First-principles data

* Zn3V2O8 (space group Cmce): HSE06 highest Γ-point phonon frequency without LO–TO splitting (HSE06) 932 cm^-1, Raman scattering efficiency of the strongest peak above 50 cm⁻¹ (HSE06) 378.0 10⁻⁹ per cm and steradian, total Raman scattering efficiency above 50 cm⁻¹ (HSE06, LO modes excluded) 903.2 10⁻⁹ per cm and steradian, HSE06 area fraction of the strongest peak in the Raman spectrum 42 %, position of the strongest Raman peak (HSE06) 898 cm^-1